We ran LDA on Ta-site vanadium in orthorhombic IrSiTa (Pnma) (1/8 substitution) (remark: doubtful: it includes the strain energy of another functional's geometry) and found that its ΔE_sub is 0.60 eV.
When a tetragonal CuO4Pr2(100) slab (I4/mmm) (film 3.9 angstroms in thickness) is calculated with MACE-MPA-0 (machine-learned potential), the surface energy per unit area is 0.94 J/m^2.
When an orthorhombic Au2GaSn2(010) slab (Cmc21) (film 6.5 angstroms in thickness) is calculated with r2SCAN+SOC (remark: doubtful: it includes the strain energy of another functional's geometry), the surface energy per unit area is 0.63 J/m^2.
When rhombohedral C6Si5Sn (R3) is calculated with SevenNet-0+D3(BJ) (machine-learned potential), the elastic stiffness constant C44 is 100.2 GPa, the Poisson's ratio (Hill) is 0.272 and the estimated Vickers hardness (empirical correlation) is 17.38 GPa.
When the (101) surface of TaPt (P4/mmm) (9.2 Å film) is calculated with r²SCAN, the average distance from each atom to its closest neighbor is 2.761 Å, the extent of the slab's atomic coordinates along the surface normal is 6.891 Å and the minimum interatomic distance is 2.750 Å.
We ran PBEsol on Nb5Cu (P2/m) and found that its average volume per atom is 16.6 Å^3/atom.
We ran r²SCAN on a (001)-cut slab of Au5Pd4 (≈12-Å-thick layer, film plane {100} in the underlying cubic frame) and found that its electronic DOS in a window of about ±0.2 eV centered on the Fermi energy is 0.609 states/eV per atom.
We ran GLLB-SC on BeZn3S4 (P-43m) and found that its conduction-band effective mass is 0.25 m_e.
We ran PBEsol+D3 on a hexagonal AsCsZn(11-20) slab (P-6m2) (film 8.4 angstroms in thickness) and found that its electron affinity (EA) is 1.71 eV.
We ran HSE12s on neutral interstitial Ga (Ga_i) in orthorhombic As3Ga4N (Amm2) (32-atom simulation cell) and found that its electronic DOS in a window of about ±0.4 eV centered on the Fermi energy is 0.076 states/eV per atom.
When rhombohedral AlHRbSb (R3m) is calculated with PBEsol, the minimum optical phonon frequency ω_min at the Γ point (imaginary modes negative) is 68.87 cm^-1.
When orthorhombic LuPd6Sc3Y2 (Immm) is calculated with PBEsol, the average volume per atom is 18.9 Å^3/atom.
We ran PBEsol on rhombohedral Fe3V3W2Zr4 (R-3m) and found that its electronic DOS in a window of about ±0.4 eV centered on the Fermi energy is 1.190 states/eV per atom, its spin polarization around the Fermi energy is -7.57 % and its maximum local spin moment is 0.914 μ_B.
When Mo-site Cr (CrMo) in tetragonal Al4CuMo (P4/mmm) (1/4 substitution) is calculated with r²SCAN, the lattice parameter along the a axis is 3.956 Å, the cell parameter along the c axis is 6.562 Å, the average of the 8 shortest interatomic distances from the doping site is 2.685 Å and the change in cell volume per atom is 0.623 %.
When Cr substituting for Mn in MnFe4B2P (Fmmm) (1 in 4) is calculated with HSE06, the electronic DOS in a window of about ±0.4 eV centered on the Fermi energy is 0.308 states/eV per atom, the spin polarization around the Fermi energy is -21.84 %, the total magnetization of the cell is 47.08 μ_B and the maximum local spin moment is 3.053 μ_B.
When trigonal Ag2Ga2MgSr (P-3m1) is calculated with AM05, the theoretical VBM–CBM gap is 0.00 eV.
When neutral Ru on the B site (RuB) in cubic BRu3Ta (Pm-3m) (40-atom simulation cell) is calculated with r²SCAN, the average displacement of first-nearest-neighbor atoms away from the defect site is 0.024 Å and the maximum atomic displacement in the host lattice is 0.771 Å.
When the neutral P vacancy (Vac_P) in monoclinic O5PVZn (C2/c) (32-atom simulation cell) is calculated with HSE06, the average displacement of first-nearest-neighbor atoms away from the defect site is 0.281 Å and the maximum atomic displacement in the host lattice is 0.370 Å.
When neutral Zn on the Sc site (ZnSc) in hexagonal Co2Sc3Zn3 (P-62m) (relative to the pure elements, supercell of 24 atoms) is calculated with HSE06 (remark: doubtful: it includes the strain energy of another functional's geometry), the defect formation enthalpy ΔHf is 1.10 eV.
We ran TASK on the (100) surface of SrCl4 (P-1) (10.2 Å film) and found that its electron affinity (EA) is 4.73 eV.
We ran GAM on Se-site Sb (SbSe) (site 4 of 7) in triclinic ordered Hf0.4Zr0.6Se1.4Te0.6 (P1) (1/14 substitution) and found that its electronic DOS in a window of about ±0.4 eV centered on the Fermi energy is 0.255 states/eV per atom.
When a tetragonal ordered Cs0.5Rb0.5BrF(100) slab (I4mm) (film 8.3 angstroms in thickness) is calculated with r2SCAN+D3(BJ), the theoretical Eg^dir is 1.787 eV.
We ran r2SCAN+D3(BJ)-ATM on tetragonal ordered Sr2.5Ca0.5Zn2 (P4/mmm) and found that its average volume per atom is 32.3 Å^3/atom.
When monoclinic SeSr6Te5 (C2/m) is calculated with MACE-MPA-0 (machine-learned potential), the Debye temperature ΘD from the average sound velocity is 214.6 K.
When a rhombohedral CoNi3Pd(11-20) slab (R3m) (film 7.6 angstroms in thickness) is calculated with PBEsol, the electronic DOS in a window of about ±0.2 eV centered on the Fermi energy is 1.441 states/eV per atom, the spin polarization around the Fermi energy is -75.59 % and the maximum local spin moment is 1.953 μ_B.
When a tetragonal In4SbTe3(100) slab (I4/mmm) (film 6.1 angstroms in thickness) is calculated with r2SCAN+SOC, the E_vac − EF is 4.52 eV.
We ran r2SCAN+rVV10 on a tetragonal Ni4P2Sr(001) slab (P42/mnm) (film 5.2 angstroms in thickness) and found that its surface energy per unit area is 1.58 J/m^2.
We ran r²SCAN on the neutral Ga vacancy (VGa) (site 4 of 6) in monoclinic Ga8N7P (Cm) (relative to the pure elements, supercell of 32 atoms) and found that its defect formation enthalpy ΔHf is 3.59 eV.
We ran PBEsol on tetragonal Ni5Pd4 (I4/mmm) and found that its average volume per atom is 12.4 Å^3/atom.
We ran r²SCAN on Ti-site Bi (BiTi) in hexagonal GeNTi2 (P63/mmc) (dopant: Bi, 6.25%) and found that its electronic DOS in a window of about ±0.4 eV centered on the Fermi energy is 0.565 states/eV per atom.
We ran rSCAN on cubic ordered Mo3Sb0.5As0.5 (Pm-3) and found that its electronic DOS in a window of about ±0.4 eV centered on the Fermi energy is 0.658 states/eV per atom.
We ran AM05 on orthorhombic Au2Zn3 (Fdd2) and found that its electronic DOS in a window of about ±0.2 eV centered on the Fermi energy is 0.244 states/eV per atom.